Simulation summary

Crystal  Space group  Case  expt.  Method  Result
rhombohedral GaInO3  #148  carriers: electrons  -  a model fitted to full electron-phonon transport (PBEsol, on bands fitted to HSE06's)  maximum n-type power factor (direction-averaged, from a model fitted to full matrix elements) 5.1 μW/(cm K²)
monoclinic Cu4HfMg2O8Ti  #5  -  -  r²SCAN with independent particles and HSE06's gap  Vd 9.8; polarization anisotropy of the absorption onset 0.01 eV; electronic contribution to the relative permittivity at the independent-particle level 5.01; theoretical maximum solar cell efficiency for a film 500 nm thick 4.0 %; absorption coefficient at 589 nm 0.00 per μm
orthorhombic CaFLaO4  #63  -  -  DFT-r2SCAN  average volume per atom 13.3 Å³/atom
hexagonal AlB12Mg2Sc3  #191  -  -  DFT-r2SCAN  ρ_calc 3.28 g/cm3; energy of cohesion 5.71 eV per atom; density of states at the Fermi level 0.165 per eV per atom
trigonal Ba2OSe  #152  -  -  r²SCAN+rVV10  bulk modulus 39 GPa
tetragonal Ag4Au2InNbTi2  #123  -  -  DFT-r2SCAN  ρ_calc 10.58 g/cm3; energy of cohesion 3.80 eV per atom; density of states at the Fermi level 0.608 per eV per atom
tetragonal Ag2GeHgTe4  #82  -  -  DFT-HSE06  calculated smallest direct gap 0.55 eV
tetragonal BiLa3O4TeTh  #99  -  -  DFT-HSE06  calculated smallest direct gap 0.79 eV; ρ_calc 7.85 g/cm3
orthorhombic BeC8Li2Si4  #44  -  -  DFT-r2SCAN  calculated band gap Eg 2.21 eV
CeSn7O16  Fmmm  temperature: 300  -  DFT-r2SCAN  c-axis lattice thermal conductivity at 300 K from the Boltzmann transport equation with r2SCAN 22.56 W m⁻¹ K⁻¹
(105) tetragonal CaCo2Si2 surface  #139  spin-restricted  -  DFT-PBEsol  specific surface energy 1.71 J/m2
rutile tin dioxide  #136  temperature: 300  thermal conductivity = 55 W/(m K) (rutile, in the basal plane)  DFT-HSE06  lattice thermal conductivity along the most conductive direction at 300 K from the Boltzmann transport equation with HSE06 61.11 W m⁻¹ K⁻¹; mean phonon thermal conductivity κph at 300 K for isotopically pure material (Boltzmann transport, HSE06) 49.47 W m⁻¹ K⁻¹; relative contribution of four-phonon processes to the scattering of heat-carrying modes at 300 K, from the Boltzmann transport equation with HSE06 3.4 %; κ-weighted median phonon MFP (HSE06, BTE, 300 K) 83.7 nm; lattice contribution to the a-axis thermal conductivity at 300 K (HSE06 + BTE) 39.72 W m⁻¹ K⁻¹; κL along b at 300 K (BTE, HSE06) 39.72 W m⁻¹ K⁻¹